Computed values

- chalcopyrite InAlAs2, neutral indium vacancy (VIn): r2SCAN meta-GGA ΔM_tot per vacancy 3 μ_B